Calculations on a Cr-on-Zn substitution in triclinic VZn2BiO6 in P-1 (Wyckoff site 2i, x = 0.28, y = 0.39, z = 0.67) with r2SCAN with HSE06 band edges yield a (4+/3+) defect level above the top of the valence band of 0.37 eV, a (4+/3+) defect level below the bottom of the conduction band of 3.68 eV, a (3+/2+) defect level above the top of the valence band of 0.99 eV, a (3+/2+) defect level below the bottom of the conduction band of 3.05 eV, a (2+/+) defect level above the top of the valence band of 2.12 eV and a (2+/+) defect level below the bottom of the conduction band of 1.92 eV.
Calculations on a (001)-oriented triclinic Bi2O9S2 surface in P-1 (terminated by O over O and O, from the bulk band edges) with r2SCAN meta-GGA yield an electron affinity of 3.6 eV.
With r2SCAN meta-GGA, we obtain for a neutral Al-site vacancy in orthorhombic Al2Sr3Si2 in Immm (aluminum chemical potential at its upper limit) a formation energy without structural relaxation of 2.03 eV.
With HSE06 hybrid DFT, we obtain for a C-on-Al substitution paired with a F-on-O substitution in α-aluminum(III) oxide in R-3c (remark: C_Al–F_O(-3) has rearranged away from the named sites; C_Al–F_O can rearrange into a lower defect; the host may rearrange around C_Al(-3)) a pair binding energy for (C_Al-F_O)[3-] formed from C_Al[3-] + F_O[0] (energy cost of separating the pair) of 5.18 eV.
With r2SCAN+rVV10, we obtain for a (001)-oriented tetragonal Cd2HgMgS4 surface in I-42m (terminated by half a plane of Cd over 2 S) an E_surf of 0.8 J/m².
Calculations on Cd on the Cu site in monoclinic Cd2Cu2Ba2S5 in C2/m with HSE06 hybrid DFT (remark: further charges may be stable) yield a (+/-) defect level above the top of the valence band of 1.48 eV, a (+/-) defect level below the bottom of the conduction band of 0.72 eV, a (-/3-) defect level above the top of the valence band of 2.18 eV and a (-/3-) defect level below the bottom of the conduction band of 0.01 eV.
With r2SCAN meta-GGA, we obtain for a (010)-oriented orthorhombic W5Nb surface in Cmmm (terminated by half a plane of NbW over 2 W) an E_surf of 4.1 J/m².
With r2SCAN with HSE06 band edges, we obtain for an Al-on-Zn substitution in monoclinic Zn2MgSe3 in Cc (site 4a: 0.0 0.42 0.0) a (+/0) defect level above the top of the valence band of 2.75 eV and a donor ionization energy (+/0) of 0.03 eV.
With r2SCAN with HSE06 band edges, we obtain for a F-on-S substitution in rhombohedral AgInS2 (silver indium disulfide) in R-3m a (+/0) defect level above the top of the valence band of 0.90 eV and a donor ionization energy (+/0) of 0.01 eV.
With r2SCAN+rVV10 with HSE06 band edges, we obtain for a P-on-S substitution in 2H-moly disulfide an acceptor ionization energy (0/-) of 0.09 eV.
With r2SCAN meta-GGA, we obtain for a (110)-oriented B2 MgLa surface (terminated by MgLa over MgLa) an E_surf of 0.8 J/m².
With r2SCAN meta-GGA, we obtain for a (110)-oriented tetragonal Ag3PdSc4 surface in P4/mmm (terminated by Ag3PdSc4 over Ag3PdSc4) a mean in-plane tensile surface stress of 1.1 N/m.